HSE06 on r2SCAN+rVV10 geometries run on polar o-Hf0.5Zr0.5O2 with 6.25% of the cations replaced by Ce, (111) epitaxial film, biaxial strain of -3%, alloy modelled by one Hf15Zr15Ce2O64 SQS, spatially uniform switching where the spacer layers turn polar and the polar layers turn into spacers finished: calculated band-gap energy (at the transition state) = 4.2 eV